At the r2SCAN meta-GGA level, a Zn atom (with a share of the trapped electrons; neighbours O at 2.10, 2.12, 2.15 and 2.20 Å; nearest metal In at 2.86 Å; 2.15 Å from the defect) at an O vacancy holding one H (charge -1; as H on metal; the missing O was bonded to 1 In, 1 Ga and 1 Zn; nearest metals In at 1.9 Å, Ga at 2.1 Å, Zn at 2.1 Å, Ga at 2.8 Å and Ga at 3.2 Å) in amorphous InGaZnO4 (remark: not checked against measurements; a learned potential made the glass; it may ionize in a larger cell; metals trap two of the electrons, and in HSE06 such forms are almost never as stable as charge +1; without the cell's charged background, about 0.2 eV higher per unit of positive charge; with the core hole its sign may differ) shows an initial-state ΔBE(Zn 1s) vs. the Zn mean in the defect-free film of 0.53 eV and an initial-state chemical shift of the Zn 1s XPS binding energy from the same atom's defect-free value of 0.50 eV.